First-principles data

We ran DFT-r2SCAN on an In atom (neighbours O at 2.09, 2.11, 2.14, 2.20, 2.23 and 2.37 Å; nearest metal In at 3.02 Å; 4.89 Å from the defect) at an O vacancy (charge +1; the missing O was bonded to 1 Ga and 2 Zn; nearest metals Zn at 1.8 Å, Zn at 2.6 Å, Ga at 3.5 Å, Zn at 3.6 Å and Zn at 3.6 Å) in amorphous InGaZnO4 (remark: a learned potential made the glass; it may ionize in a larger cell; this form is never the stable one in HSE06) and found that its s contribution to the local spin moment in the PAW sphere is 0.001 electrons, its p contribution to the atom's net spin in its projector augmented-wave (PAW) sphere is 0.001 electrons and its d contribution to the atomic spin moment inside the PAW sphere is 0.000 electrons. We ran LAK on r2SCAN geometries on an O atom (neighbours Ga at 1.86 Å (which has 4 O), Ga at 1.88 Å (4 O), Zn at 2.12 Å (5 O); H at 2.27 Å; 2.27 Å from the defect) at interstitial H (charge 0; as H on metal; nearest metals Zn at 1.8 Å, Zn at 1.9 Å, Ga at 2.5 Å, Ga at 3.2 Å and Zn at 3.5 Å) in amorphous Ga-Zn oxide (Ga:Zn = 1:1) (remark: a learned potential made the glass; the structure isn't a minimum in HSE06; this form is never the stable one in HSE06) and found that its s contribution to the local spin moment in the PAW sphere is 0.003 electrons and its p contribution to the atom's net spin in its projector augmented-wave (PAW) sphere is 0.086 electrons.